At the r²SCAN+rVV10 level, C20H12AgN3O3 (P-1) shows a number of 2p electrons per nitrogen atom in filled states of 3.0, a normalized first moment of the occupied N 2p projected density of states about the VBM of -5.61 eV, a number of 1s electrons per hydrogen atom in filled states of 0.7 and a normalized first moment of the occupied H 1s projected density of states about the VBM of -6.11 eV.

At the r2SCAN meta-GGA level, LiCu6Al6 (Immm) shows a number of 3d electrons per copper atom in filled states of 9.7, a DOS-weighted average of E − E_F over occupied Cu 3d states of -3.98 eV, a number of 3p electrons per aluminum atom in filled states of 2.5 and a DOS-weighted average of E − E_F over occupied Al 3p states of -3.90 eV.

At the r2SCAN meta-GGA level, BaSr2In9 (R-3m) shows a number of 5p electrons per barium atom in filled states of 6.0, a DOS-weighted average of E − E_F over occupied Ba 5p states of -14.36 eV, a number of 5s electrons per indium atom in filled states of 1.2, a DOS-weighted average of E − E_F over occupied In 5s states of -5.22 eV, a number of 5p electrons per indium atom in filled states of 2.2 and a DOS-weighted average of E − E_F over occupied In 5p states of -2.91 eV.

At the r²SCAN+U level, TlPbNpBr6 (P-31c) shows a number of 6d electrons per neptunium atom in filled states of 1.7, a number of 5f electrons per neptunium atom in filled states of 4.2, a normalized first moment of the occupied Np 5f projected density of states about the VBM of -0.36 eV, a number of 4p electrons per bromine atom in filled states of 5.4 and a normalized first moment of the occupied Br 4p projected density of states about the VBM of -2.37 eV.

At the r2SCAN meta-GGA level, Ni3Pd2Ga8 (Cmmm) shows a number of 3d electrons per nickel atom in filled states of 8.9, a DOS-weighted average of E − E_F over occupied Ni 3d states of -2.34 eV, a number of 4d electrons per palladium atom in filled states of 9.2, a DOS-weighted average of E − E_F over occupied Pd 4d states of -4.06 eV, a number of 4s electrons per gallium atom in filled states of 1.1 and a DOS-weighted average of E − E_F over occupied Ga 4s states of -7.11 eV.

At the r²SCAN+rVV10 level, Y4IrTe2Se (P2/m) shows a number of 4d electrons per yttrium atom in filled states of 2.0, a DOS-weighted average of E − E_F over occupied Y 4d states of -3.03 eV, a number of 5d electrons per iridium atom in filled states of 8.1, a DOS-weighted average of E − E_F over occupied Ir 5d states of -2.68 eV, a number of 5s electrons per tellurium atom in filled states of 1.7 and a DOS-weighted average of E − E_F over occupied Te 5s states of -12.14 eV.

At the r2SCAN meta-GGA level, MgIr4Zn2Sn (P4/mmm) shows a number of 5p electrons per tin atom in filled states of 2.9 and a DOS-weighted average of E − E_F over occupied Sn 5p states of -4.89 eV.

According to r2SCAN meta-GGA, Cs3Pb2PaO6 (P-3m1) has a number of 5p electrons per cesium atom in filled states of 5.9, a normalized first moment of the occupied Cs 5p projected density of states about the VBM of -7.33 eV, a number of 6s electrons per lead atom in filled states of 1.6, a normalized first moment of the occupied Pb 6s projected density of states about the VBM of -6.17 eV, a number of 6p electrons per lead atom in filled states of 1.4 and a normalized first moment of the occupied Pb 6p projected density of states about the VBM of -2.11 eV.

At the r²SCAN+U level, Zn5MnO4(BO3)2 (Pmc21) shows a number of 2p electrons per oxygen atom in filled states of 5.1 and a DOS-weighted average of E − E_F over occupied O 2p states of -4.02 eV.

At the r²SCAN+U level, NaCo2(SeO4)2(OH)·H2O (Cm) shows a number of 3d electrons per cobalt atom in filled states of 7.2, a normalized first moment of the occupied Co 3d projected density of states about the VBM of -2.36 eV, a number of 1s electrons per hydrogen atom in filled states of 0.3, a normalized first moment of the occupied H 1s projected density of states about the VBM of -7.53 eV, a number of 4p electrons per selenium atom in filled states of 1.4 and a normalized first moment of the occupied Se 4p projected density of states about the VBM of -6.42 eV.

According to r2SCAN meta-GGA, BaSrPt2Ga2 (P-3m1) has a number of 5p electrons per barium atom in filled states of 5.9, a DOS-weighted average of E − E_F over occupied Ba 5p states of -13.79 eV, a number of 5d electrons per platinum atom in filled states of 9.2, a DOS-weighted average of E − E_F over occupied Pt 5d states of -3.24 eV, a number of 4s electrons per gallium atom in filled states of 1.5 and a DOS-weighted average of E − E_F over occupied Ga 4s states of -6.43 eV.

According to r2SCAN meta-GGA, DyIrGe (Pnma) has a number of 5d electrons per dysprosium atom in filled states of 2.2, a DOS-weighted average of E − E_F over occupied Dy 5d states of -2.79 eV, a number of 5d electrons per iridium atom in filled states of 8.0, a DOS-weighted average of E − E_F over occupied Ir 5d states of -2.91 eV, a number of 4s electrons per germanium atom in filled states of 1.3 and a DOS-weighted average of E − E_F over occupied Ge 4s states of -9.47 eV.

According to r²SCAN+rVV10, Rb2Zn2SnTe4 (C2/m) has a number of 5p electrons per tin atom in filled states of 1.9, a number of 5s electrons per tellurium atom in filled states of 1.8, a normalized first moment of the occupied Te 5s projected density of states about the VBM of -11.16 eV, a number of 5p electrons per tellurium atom in filled states of 4.9 and a normalized first moment of the occupied Te 5p projected density of states about the VBM of -2.48 eV.

According to r2SCAN meta-GGA, Ca13Ir2 (P-1) has a number of 5d electrons per iridium atom in filled states of 9.0 and a DOS-weighted average of E − E_F over occupied Ir 5d states of -2.09 eV.

At the r2SCAN meta-GGA level, Co6GeSi (P4/mmm) shows a number of 3p electrons per silicon atom in filled states of 3.3 and a DOS-weighted average of E − E_F over occupied Si 3p states of -5.07 eV.

According to r²SCAN+rVV10, CsAmTe4 (P4/nbm) has a number of 5p electrons per cesium atom in filled states of 6.0, a DOS-weighted average of E − E_F over occupied Cs 5p states of -8.76 eV, a number of 6d electrons per americium atom in filled states of 2.0, a number of 5f electrons per americium atom in filled states of 6.6, a DOS-weighted average of E − E_F over occupied Am 5f states of -0.54 eV and a number of 5s electrons per tellurium atom in filled states of 1.8.

At the r2SCAN meta-GGA level, Zr3Cu4Sn4 (I-42m) shows a number of 4d electrons per zirconium atom in filled states of 3.2, a DOS-weighted average of E − E_F over occupied Zr 4d states of -2.24 eV, a number of 3d electrons per copper atom in filled states of 9.6, a DOS-weighted average of E − E_F over occupied Cu 3d states of -3.68 eV, a number of 5s electrons per tin atom in filled states of 1.4 and a DOS-weighted average of E − E_F over occupied Sn 5s states of -7.63 eV.

At the r²SCAN+rVV10 level, BaCu2Bi2 (P4/nmm) shows a number of 5p electrons per barium atom in filled states of 6.0, a DOS-weighted average of E − E_F over occupied Ba 5p states of -13.77 eV, a number of 3d electrons per copper atom in filled states of 9.8, a DOS-weighted average of E − E_F over occupied Cu 3d states of -2.86 eV, a number of 6s electrons per bismuth atom in filled states of 1.8 and a DOS-weighted average of E − E_F over occupied Bi 6s states of -11.05 eV.

According to r²SCAN+U, CsAcMo2O7 (P4/mmm) has a number of 4d electrons per molybdenum atom in filled states of 3.5, a normalized first moment of the occupied Mo 4d projected density of states about the VBM of -5.13 eV, a number of 2p electrons per oxygen atom in filled states of 4.8 and a normalized first moment of the occupied O 2p projected density of states about the VBM of -4.01 eV.

According to r2SCAN meta-GGA, strontium tantalum oxynitride (Ama2) has a number of 5d electrons per tantalum atom in filled states of 2.5, a normalized first moment of the occupied Ta 5d projected density of states about the VBM of -4.32 eV, a number of 2p electrons per oxygen atom in filled states of 5.1, a normalized first moment of the occupied O 2p projected density of states about the VBM of -3.71 eV, a number of 2p electrons per nitrogen atom in filled states of 4.3 and a normalized first moment of the occupied N 2p projected density of states about the VBM of -2.36 eV.

At the r2SCAN meta-GGA level, CoMn3N4 (I-42m) shows a number of 3d electrons per cobalt atom in filled states of 7.3, a DOS-weighted average of E − E_F over occupied Co 3d states of -3.10 eV, a number of 3d electrons per manganese atom in filled states of 5.2, a DOS-weighted average of E − E_F over occupied Mn 3d states of -3.80 eV, a number of 2p electrons per nitrogen atom in filled states of 4.3 and a DOS-weighted average of E − E_F over occupied N 2p states of -5.07 eV.

At the r2SCAN meta-GGA level, BaLa8Co4 (I4/m) shows a number of 5p electrons per barium atom in filled states of 5.9, a DOS-weighted average of E − E_F over occupied Ba 5p states of -14.48 eV, a number of 5d electrons per lanthanum atom in filled states of 2.3, a DOS-weighted average of E − E_F over occupied La 5d states of -1.60 eV, a number of 4f electrons per lanthanum atom in filled states of 0.2 and a DOS-weighted average of E − E_F over occupied La 4f states of -1.42 eV.

According to r2SCAN meta-GGA, CaMgSn (P4/nmm) has a number of 5s electrons per tin atom in filled states of 1.7, a normalized first moment of the occupied Sn 5s projected density of states about the VBM of -7.50 eV, a number of 5p electrons per tin atom in filled states of 4.5 and a normalized first moment of the occupied Sn 5p projected density of states about the VBM of -2.12 eV.

At the r2SCAN meta-GGA level, CrCoNiGa (F-43m) shows a number of 4s electrons per gallium atom in filled states of 1.2, a DOS-weighted average of E − E_F over occupied Ga 4s states of -7.66 eV, a number of 4p electrons per gallium atom in filled states of 2.7 and a DOS-weighted average of E − E_F over occupied Ga 4p states of -3.81 eV.

According to r2SCAN meta-GGA, LaPt5Sb (R-3) has a number of 5s electrons per antimony atom in filled states of 1.6, a DOS-weighted average of E − E_F over occupied Sb 5s states of -10.17 eV, a number of 5p electrons per antimony atom in filled states of 3.1 and a DOS-weighted average of E − E_F over occupied Sb 5p states of -4.63 eV.

According to r²SCAN+rVV10, Rb4VS4 (P42/nmc) has a number of 4p electrons per rubidium atom in filled states of 6.0, a normalized first moment of the occupied Rb 4p projected density of states about the VBM of -11.76 eV, a number of 3d electrons per vanadium atom in filled states of 3.7, a normalized first moment of the occupied V 3d projected density of states about the VBM of -2.94 eV, a number of 3p electrons per sulfur atom in filled states of 5.0 and a normalized first moment of the occupied S 3p projected density of states about the VBM of -2.74 eV.

At the r2SCAN meta-GGA level, HfGeTe (P4/nmm) shows a number of 5d electrons per hafnium atom in filled states of 3.0, a number of 4s electrons per germanium atom in filled states of 1.3, a DOS-weighted average of E − E_F over occupied Ge 4s states of -8.85 eV, a number of 4p electrons per germanium atom in filled states of 2.8, a number of 5s electrons per tellurium atom in filled states of 1.7 and a DOS-weighted average of E − E_F over occupied Te 5s states of -11.60 eV.

At the r2SCAN meta-GGA level, Ta3V3Sn2 (R32) shows a number of 5p electrons per tin atom in filled states of 3.1 and a DOS-weighted average of E − E_F over occupied Sn 5p states of -3.50 eV.

At the r²SCAN+U level, TlFe3F9 (Amm2) shows a number of 6s electrons per thallium atom in filled states of 1.9, a normalized first moment of the occupied Tl 6s projected density of states about the VBM of -4.33 eV, a number of 6p electrons per thallium atom in filled states of 0.4, a normalized first moment of the occupied Tl 6p projected density of states about the VBM of -5.18 eV, a number of 3d electrons per iron atom in filled states of 5.7 and a normalized first moment of the occupied Fe 3d projected density of states about the VBM of -6.46 eV.

According to r²SCAN+rVV10, TiOCl3 (P21) has a number of 3d electrons per titanium atom in filled states of 2.1, a normalized first moment of the occupied Ti 3d projected density of states about the VBM of -2.88 eV, a number of 2p electrons per oxygen atom in filled states of 4.9, a normalized first moment of the occupied O 2p projected density of states about the VBM of -3.18 eV, a number of 3p electrons per chlorine atom in filled states of 5.1 and a normalized first moment of the occupied Cl 3p projected density of states about the VBM of -1.68 eV.

According to r²SCAN+U, MnTi3Sb2(PO4)6 (P1) has a number of 3d electrons per manganese atom in filled states of 5.2, a normalized first moment of the occupied Mn 3d projected density of states about the VBM of -3.26 eV, a number of 3d electrons per titanium atom in filled states of 2.0, a normalized first moment of the occupied Ti 3d projected density of states about the VBM of -4.55 eV, a number of 5s electrons per antimony atom in filled states of 1.7 and a normalized first moment of the occupied Sb 5s projected density of states about the VBM of -8.81 eV.

According to r2SCAN meta-GGA, Th2Ni4ZnSi3 (P-4m2) has a number of 3d electrons per zinc atom in filled states of 9.9, a DOS-weighted average of E − E_F over occupied Zn 3d states of -7.49 eV, a number of 3p electrons per silicon atom in filled states of 3.0 and a DOS-weighted average of E − E_F over occupied Si 3p states of -3.26 eV.